First-principles data

Compound	Space group	Theory	V/N [Å³/atom]
cubic LiBa2RuO6	Fm-3m	SOGGA	13